| compound | case | functional | remark | Ga 2p BE shift vs. mean Ga BE of the defect-free film [eV] |
|---|---|---|---|---|
| non-crystalline InGaZnO4 formed by cooling at 3 kelvin per picosecond | Ga atom (neighbours O at 1.90, 1.91, 1.94, 1.97 and 1.99 Å; nearest metal Ga at 2.81 Å), quenched structure 8, no defects | LAK ΔSCF on r2SCAN geometries | not checked against measurements; a learned potential made the glass | -0.11 |